Calculated properties

We ran DD-RSH-CAM on a Nb-on-Al substitution in cubic aluminium phosphide and found that its highest stable charge q is 2 e and its lowest stable charge state q is 0.00 e.
We ran DD-RSH-CAM on Gd on Ge's site in α-quartz GeO2 (space group P3121) (remark: the carriers may be the host's own; a charge may not be stable; a further charge may be stable; this method missed its lab check) and found that its highest stable charge q is 3 e.
We ran DD-RSH-CAM on Ir on Zn's site in MgZn7Se8 (space group F-43m) (an ordered alloy, on the 4b site with 4 Se neighbours at a mean 2.47 Å) and found that its highest stable charge q is 2 e and its lowest stable charge state q is -1 e.
We ran r²SCAN+rVV10 with HSE06 band edges on an Au-on-Al substitution in ordered In0.75Al0.25As (space group P-43m) (chemically ordered alloy) (remark: a lower state may be missing; a further charge may be stable) and found that its highest stable charge q is 0.00 e.
When interstitial K in ceria (CeO2) (space group Fm-3m) is calculated with r²SCAN with HSE06 band edges (remark: a lower state may be missing; a further charge may be stable), the highest stable charge q is 1 e and the lowest stable charge state q is 0.00 e.
We ran r²SCAN with HSE06 band edges on Au on Al's site in InAl3As4 (space group P-43m) (an ordered alloy) (remark: a lower state may be missing; a further charge may be stable) and found that its highest stable charge q is 1 e.
When a Mo-on-Zn substitution in ordered Mg0.5Zn0.5O (space group Pmc21) (chemically ordered alloy) is calculated with r²SCAN with HSE06 band edges (remark: a further charge may be stable), the highest stable charge q is 4 e and the lowest stable charge state q is 1 e.
We ran r²SCAN+rVV10 with HSE06 band edges on interstitial Au in stibnite Sb2S3 (space group Pnma) (remark: a lower state may be missing; a charge may not be stable; a further charge may be stable) and found that its highest stable charge q is 3 e.
When a Li-on-Al substitution in normal spinel magnesium aluminum oxide is calculated with r²SCAN with HSE06 band edges (remark: a further charge may be stable), the highest stable charge q is 0.00 e and the lowest stable charge state q is -2 e.
We ran r²SCAN with HSE06 band edges on a Sb-on-Ga substitution in ordered Ga0.75Al0.25P (space group P-43m) (chemically ordered alloy) (remark: a further charge may be stable) and found that its highest stable charge q is 2 e and its lowest stable charge state q is 0.00 e.
We ran r²SCAN with HSE06 band edges on a C-on-Ta substitution in Aurivillius-phase SBT (space group Cmc21) (remark: this method missed its lab check) and found that its highest stable charge q is 3 e and its lowest stable charge state q is -1 e.
We ran r²SCAN+rVV10 with HSE06 band edges on a vanadium-on-Bi substitution in rhombohedral bismuth(III) telluride (space group R-3m) (remark: this method missed its lab check) and found that its highest stable charge q is 0.00 e and its lowest stable charge state q is -1 e.